{"formula": "Re (rhenium)", "sg": "P63/mmc, hexagonal", "case": "copper diffusion by exchange with a vacancy, occupying the Re lattice site, associated with a missing Re atom", "xc": "RPBE on r²SCAN geometries", "remark": "the same calculation in r2SCAN missed its lab check on differences between solutes", "E_a for diffusion, equilibrium c_v [eV]": 4.70, "activation energy of diffusion at a fixed vacancy concentration [eV]": 1.57}
{"formula": "pristine TiN(100)", "case": "O atom (in CO; bonded to C) of the adsorbed product of the step Ru(dmbd)(CO)3 → Ru(dmbd)(CO)2* + CO* (dmbd = 2,3-dimethylbutadiene), surface concentration Γ = 0.86 nm⁻²", "xc": "RPBE ΔSCF on r²SCAN+rVV10 geometries", "remark": "its lab check passed, but had no case like this; the product may have lower forms", "O 1s core-level binding energy relative to E_F (calibrated against one experimental peak) [eV]": 532.89}
{"formula": "substitutional F at a lattice site 4.0 Å below the ferromagnetic Co(0001) surface", "xc": "rev-vdW-DF2", "height of F relative to the top atomic plane of the clean surface [Å]": -3.57, "F displacement from the ideal lattice site [Å]": 0.52, "nearest-neighbor F–Co distance [Å]": 2.15, "F Bader charge [e]": -0.72, "change in the slab's magnetic moment [μB]": -0.5, "maximum host-atom displacement [Å]": 0.07}
{"formula": "gas-phase reaction WO2F → WOF + O", "xc": "ωB97M(2)//PBE0-D3(BJ)", "remark": "not checked against measurements", "ΔH_rxn at 298 K [kJ mol⁻¹]": 695.0}
{"formula": "near-interface oxygen vacancy in a-SiO2/a-InGaZnO4", "case": "distance to interface 1 = 1.3 Å, in a-InGaZnO4, nearest neighbors 1 × Ga, 2 × In", "xc": "hybrid DFT (HSE06)", "remark": "one site in one model; not converged with the cell's size; a lower structure may be missing; this method missed its lab check", "effective U for charge state +1 [eV]": -1.31}
{"formula": "amorphous SiO2 with 4.1 OH per nm²", "case": "reaction O-H* + Ru(chd)(CO)3 → O-Ru(CO)3(chd·H)* (Ru(chd)(CO)3 = tricarbonyl(1,3-cyclohexadiene)ruthenium) at a full inhibitor layer of butylphosphonic acid (bound by BuPO3H2 + OH* → PC4H10O3* + H2O; 3.4 per nm²), 1.45 nm² cell, gas at 10 Pa", "xc": "transition-state theory on HSE06-D3(BJ)//r²SCAN+rVV10", "remark": "not checked against measurements; from a constrained structure, not a true saddle; one patch of a glass that a learned potential made; the slab has a lower form; with estimated vibrations", "log k (base 10, k in s⁻¹) for the surface reaction from the adsorbed state at 250 °C": -39.6}
{"formula": "F_O defect in a-In-Ga-Zn-O with a cation ratio of In:Ga:Zn = 4:2:3", "case": "O site originally coordinated by Ga (1.85 Å) and two In (2.09 and 2.14 Å)", "xc": "DFT (r2SCAN)", "remark": "a learned potential made the glass; not checked against measurements; one site in one model; in a larger cell the conduction band may take its electrons", "trap depth E_c − E_t (-1/+1) [eV]": -0.89}
{"formula": "S at the coincidence interface of Ir(111) with O-terminated α-quartz SiO2(0001)", "case": "one solute atom per 0.83 nm², matched at 13:4 surface cells, rotated by 13.9°, SiO2 strained by -0.4% and -0.4%", "xc": "RPBE", "remark": "the same calculation in r2SCAN missed its lab check; an idealized interface, with no sites tried inside the SiO2; the partner has distorted; the fracture surfaces are metastable; the bare oxygen-rich face may have a lower form", "change in Griffith work of interfacial separation per solute atom (Rice-Wang, negative if embrittling), solute on the iridium fracture surface [eV]": -2.12}
{"formula": "B atom adsorbed on the Ru(0001) surface", "xc": "rev-vdW-DF2", "minimum adsorbate–surface B–Ru distance [Å]": 2.02}
{"formula": "bare monoclinic HfO2(001)", "case": "O atom (in C5H7O2; bonded to C, and to Hf of the surface; accepting an H bond from O) of reacted acetylacetone (enol) (split into C5H7O2 (on Hf) and H (on O)), coverage 0.95 per nm²", "xc": "PBEsol ΔSCF on r²SCAN+rVV10 geometries", "remark": "not checked against measurements; the surface is metastable, as it has a lower form; other products may be lower", "O 1s core-electron binding energy (CEBE) shift referenced to O attached to C in an isolated Hacac molecule [eV]": 0.76}
{"formula": "gas-phase dissociative electron attachment e⁻ + InMe(OH2) → In(OH2) + CH3⁻", "xc": "B2GP-PLYP-D3(BJ)//ωB97X-D3(BJ)", "remark": "not checked against measurements", "E_th (thermochemical, 0 K) [eV]": 2.32}
{"formula": "planar-constrained hexagonal h-Al0.67Sc0.33N with 4.17% of the cations replaced by Gd", "case": "no applied stress, one SQS realization with cell contents Al30Sc16Gd2N48", "xc": "r²SCAN+rVV10", "remark": "not checked against measurements", "unit-cell parameter a [Å]": 3.457, "c-axis lattice parameter [Å]": 4.346}
{"formula": "Hf0.5Zr0.5O2:Ca (Pca2₁, 3.12% cation-site substitution, 1.56% of O sites vacant for charge balance)", "case": "(001) film, -1% biaxial strain, Zr16Hf15CaO63 SQS cell, single domain, axis 1 = long axis, axis 3 ∥ P (fluorite reference)", "xc": "DFT (r2SCAN)", "remark": "not checked against measurements", "stiffness coefficient C44 [GPa]": 88, "stiffness coefficient C55 [GPa]": 86, "stiffness coefficient C66 [GPa]": 125}
{"formula": "first transition state in the aqueous cleavage of the Ga-O bond of [Ga(OH)3-OSi(OH)3]⁻ (a cluster model of a silicate of Ga) by HCl", "case": "3 further explicit waters, etchant at 1 mol/L, its parts already together, a path on which the metal first binds the new group; at this point: Ga-Cl forms", "xc": "B3LYP-D4/C-PCM", "remark": "the vibrations don't confirm a saddle", "Ga-O bond distance (bond to the leaving group) [Å]": 1.842, "d(Ga–Cl) of the forming bond [Å]": 3.595, "angle between the forming bond and the leaving-group bond [deg]": 84}
{"formula": "B-Ta2O5", "sg": "C2/c", "case": "vanadium (V, which isn't a vacancy) on Ta's site", "xc": "G0W0@r²SCAN + r²SCAN relaxation energies", "remark": "less sure for a partly filled d or f shell; the host's gap is unsure; not converged with the cell's size; not checked against measurements", "trap level E_t − E_v (-1/0) [eV]": 2.64}
{"formula": "reaction NiH(tmeda)Cl* + H* → Ni(tmeda)Cl* + H2* on Al/Ni-terminated NiAl(110)", "case": "tmeda: tetramethylethylenediamine", "xc": "rev-vdW-DF2", "remark": "this method puts whole depositions too far uphill", "reaction energy E_rxn, non-interacting separate adsorbates [eV]": 0.70}
{"formula": "two-atom system of uncharged Ne and Ag in free space", "case": "classical trajectories on the repulsive branch of the lowest potential curve found, at the stated c.m. energy", "xc": "scalar-relativistic MP2", "remark": "not checked against measurements", "MTCS at 100 eV [Å²]": 3.31, "MTCS at 300 eV [Å²]": 1.94, "MTCS at 1000 eV [Å²]": 0.961, "MTCS at 3000 eV [Å²]": 0.451}
{"formula": "the gas-phase dissociative electron attachment e⁻ + SbBr2 → SbBr + Br⁻", "xc": "r²SCAN-D4//ωB97X-D3(BJ)", "remark": "not checked against measurements", "E_th (thermochemical, 0 K) [eV]": -0.58}
{"formula": "hydrogenated amorphous silicon carbonitride (SiCN:H) with 21% H (modelled as Si46N32C26H28)", "case": "reaction Si-C + HF → Si-F + H-C of one molecule with one Si-C bond, at one 1.88 Å bond picked as typical, with the attacked Si bonded to 4 C, and the leaving C to 1 H and 3 Si at angles of 92°, 113° and 137° to the bond", "xc": "rev-vdW-DF2 on r²SCAN+rVV10 geometries", "remark": "barely checked against measurements; the glass is a bond-switching model; this glass's gap and easiest reactions may be those of defects; probably about 0.2 eV too low, to judge by coupled cluster on molecules; the highest of 2 saddles", "transition state energy E_TS (referenced to the free gas and pristine glass) [eV]": 0.87, "E_act with respect to the molecule's most favorable state next to the bond [eV]": 0.88}
{"formula": "gaseous MeNH2", "case": "name: methylamine", "xc": "ωB97M-V//ωB97X-D3(BJ)", "first vertical ionization energy [eV]": 9.67, "first adiabatic ionization energy [eV]": 8.92}
{"formula": "dissociative electron attachment to gas-phase ZnH(NiPr2) producing ZnH⁻ and NiPr2", "xc": "ωB97M-V//ωB97X-D3(BJ)", "remark": "not checked against measurements", "E_th (thermochemical, 0 K) [eV]": 2.27}
{"formula": "surface reaction ScBr* → Sc* + Br* on the Al/Sc-terminated Al3Sc(111) surface", "xc": "harmonic transition-state theory on rev-vdW-DF2", "remark": "this method missed its lab check on barriers", "log₁₀ of the forward rate constant k_f (s⁻¹) at 200 °C": 1.8, "log₁₀ of the forward rate constant k_f (s⁻¹) at 300 °C": 3.7, "log₁₀ of the forward rate constant k_f (s⁻¹) at 400 °C": 5.0, "log₁₀(k_−1/s⁻¹), reverse step, per site with θ = 1 for each reacting adsorbate, T = 300 °C": 11.6}
{"formula": "zinc-blende aluminum antimonide", "case": "cobalt interstitial (Co_i)", "xc": "hybrid DFT (HSE06)", "r_min(Co–Al), charge state q = +1 [Å]": 2.62, "r_min(Co–Al), charge state q = 0 [Å]": 2.61}
{"formula": "W (110), bare", "case": "(cyclopentadienyl)tris(dimethylamido)hafnium adsorbed on a full inhibitor layer of iodoethane (bound by EtI → C2H4* + I* + ½ H2; 2.7 per nm²), 1.48 nm² supercell", "xc": "transition-state theory on rev-vdW-DF2//r²SCAN+rVV10", "remark": "not checked against measurements; with estimated vibrations", "log10 of the first-order rate constant for molecular desorption in s⁻¹ at 150 °C": 12.7}
{"formula": "clean Si0.25Ge0.75(001)-2×1", "case": "band of the Si-Si stretch of SiH bonded to two Cl and Si (mixed with the motion of the slab's own bonds; symmetric Si-Cl stretch of Cl bonded to Si; one mode per cell) at the reacting site after the step SiH2Cl2(g) → SiHCl2* + H* (at the two atoms of one dimer (bare Si and bare Si)), cell area 2.5 nm²", "xc": "DFT (PBEsol)", "remark": "the product may have lower forms", "band position (harmonic approximation) [cm-1]": 435}
{"formula": "an interstitial O2 molecule in amorphous In-Zn oxide (In:Zn = 1:5)", "case": "charge -2, as a peroxide ion, with O bonded to Zn at 1.97 Å, Zn at 2.00 Å, Zn at 2.22 Å, and O bonded to Zn at 1.98 Å, Zn at 2.08 Å", "xc": "DFT (r2SCAN)", "remark": "a learned potential made the glass; in a larger cell the conduction band may take its electrons", "d(O–O) [Å]": 1.470, "harmonic frequency of the defect's highest localized mode with the host clamped [cm-1]": 894, "average net Bader charge on that O [e]": -0.72}
{"formula": "Ge(100)-(2×1) with OH-Ge-Ge-H dimers, all oriented the same way along the row", "case": "reaction O-H* + SiMe3(NMe2) → O-SiMe3* + HNMe2 (first ligand exchange), 1.28 nm² surface cell", "xc": "ωB97M-V//r²SCAN+rVV10", "remark": "not checked against measurements", "E_ads before reaction (negative = bound) [eV]": -0.79, "E_rxn (separated products vs. separated reactants) [eV]": -0.95, "E_rxn with the gaseous product still adsorbed, relative to the separated reactants [eV]": -1.29, "energy of desorption of the gaseous product [eV]": 0.35}
{"formula": "reactant complex of the gas-phase reaction Al(CH3CH(CH3)O)(CH3)2 + Si(NH2)(OSiH3)3 → Al(NHSi(OSiH3)3)(CH3)2 + CH3CH(CH3)OH", "case": "singlet; second reactant: a molecular model of an amino group on oxide; surface modeled: silicon oxynitride", "xc": "r²SCAN-D4//ωB97X-D3(BJ)", "remark": "not checked against measurements", "ΔH_298 with respect to the isolated reactants [kJ mol⁻¹]": -110.0}
{"formula": "diamond (111) slab with every top-layer C capped by a single H", "case": "band of the bend of CH bonded to three C (mixed with the motion of the slab's own bonds; 8 modes per cell) at the reacting site before the step C-H* + SiMe3(NMe2) → C-SiMe3* + HNMe2, cell area 0.9 nm²", "xc": "DFT (PBEsol)", "remark": "not checked against measurements; rough, from few k-points", "absolute IR intensity A per cell (E ∥ surface, both directions summed) [km/mol]": 2.4}
{"formula": "hexagonal La2O3", "sg": "P-3m1", "case": "Sn on La's site next to a vacancy of La, in the lowest form on its migration path", "xc": "DFT (PBEsol)", "remark": "a rival form or path lies close; depends on the cell's size; not checked against measurements", "ΔV_rel (q = -2, E_F = E_V) [Å3]": 0.9, "trace of the relaxation volume tensor for q = -2, E_F at the CBM [Å3]": 0.2}
{"formula": "amorphous WO3 with an OH density of 4.1 nm⁻², as a model of native W oxide", "case": "MoCl5 adsorbed on a full inhibitor layer of (dimethylamino)trimethylsilane (bound by SiMe3(NMe2) + H* → SiC3H9* + C2H7N; 2.7 per nm²), less one molecule per cell,, 1.46 nm² supercell", "xc": "optB88-vdW//r²SCAN+rVV10", "remark": "not checked against measurements; one patch of a glass that a learned potential made", "ΔE_ads for the molecularly adsorbed state (negative = stable) [eV]": -0.99}
{"formula": "a Si vacancy near the interface of HfO2/SiO2 on Si0.75Ge0.25(001) strained to Si", "case": "1.7 Å into the Si0.75Ge0.25 from interface 1, the upper (001) face of Si0.75Ge0.25 against SiO2, at a site bonded to 1 Ge + 3 Si", "xc": "hybrid DFT (HSE06)", "remark": "one site in one model; a metastable level; a nearby site is lower; a lower state of another sort isn't counted; includes a wider rearrangement of the stack; not converged with the cell's size; this method missed its lab check", "defect level above the Si0.75Ge0.25 VBM for a change of charge from -1 to -2 with atoms frozen in the initial-state geometry [eV]": 1.04, "energy gained by relaxing the defect in charge state -2 from the geometry of charge state -1 [eV]": 0.15, "defect level above the Si0.75Ge0.25 VBM for a change of charge from -2 to -1 with atoms frozen in the initial-state geometry [eV]": 0.71, "energy gained by relaxing the defect in charge state -1 from the geometry of charge state -2 [eV]": 0.18, "mass-weighted distortion ΔQ (-1/-2) [amu^½ Å]": 2.3}